Computed values

According to r2SCAN ΔSCF on r2SCAN+rVV10 geometries, a surface N atom (bonded to 5 Ti, and to Ti of the adsorbate; level with the adsorbate-free surface's top heavy atom) beside the adsorbed product of the step Ti(OiPr)4 → Ti(OiPr)3* + OiPr* on bare TiN(100) (coverage 0.86 per nm²) (remark: its lab check passed, but had no case like this; not fully relaxed in its magnetic state; the product may have lower forms) has a ΔBE_initial(N 1s) vs. substrate peak of 0.24 eV. According to r2SCAN ΔSCF on r2SCAN+rVV10 geometries, an N atom (in C12H33HfN4, which has no bond to the surface; bonded to H, 2 C and Hf) of reacted Hf(NEtMe)4 (turned into C12H33HfN4 (with H from the slab, with no bond to the surface)) on Ru(0001), with a full layer of H in fcc hollows (coverage 0.63 per nm²) (remark: not checked against measurements; other products may be lower) has an initial-state part of the N 1s shift (relative to N bonded to 2 C and Hf in gaseous Hf(NEtMe)4, after adding the adsorbate-free surface's work function) of 4.01 eV. At the PBEsol ΔSCF on HSE06 geometries level, an N atom (bonded to 3 Si at 1.77 to 1.81 Å; 4.6 Å from the defect's centre; 5.2 Å into the amorphous Si3N4 from the other interface) at an N vacancy (charge 0; spin moment 1 μB; 6.2 Å into the amorphous Si3N4 from the interface) in a stack of SiO2 on Si3N4 (remark: atoms' shifts narrowly missed their lab check; one small model of the interface) shows a N 1s ΔBE, initial-state part (with defect minus without, same atom) of 0.42 eV and a ΔE_B^final(N 1s), screening term only, vs. the same atom without the defect of -0.18 eV. According to r2SCAN ΔSCF on r2SCAN+rVV10 geometries, an N atom (bonded to 3 C, and to Ta of the surface) of intact adsorbed NMe3 on clean, distorted cubic TaN(100) surface (coverage = 0.65/nm2) (remark: not checked against measurements; the thin slab distorts; the surface is metastable, as it has a lower form; the slab is probably too thin, so it may be 0.4 eV off) has an initial-state part of the N 1s shift (relative to N bonded to 3 C in gaseous NMe3, after adding the adsorbate-free surface's work function) of 2.42 eV.